Calculated properties

When an unsupported (-201) thin film of β-phase (C2/m) Ga2O3 with a thickness of 6 cation layers (indexing cell: 12.2 × 3.0 × 5.8 Å, adsorbates: none) is calculated with r2SCAN+rVV10 (remark: not checked against measurements), the cation Bader charge averaged over cation layer 1 on both sides (layer 1 = outermost) is 1.93 e, the cation Bader charge averaged over cation layer 2 on both sides (layer 1 = outermost) is 1.93 e and the cation Bader charge averaged over cation layer 3 on both sides (layer 1 = outermost) is 1.95 e.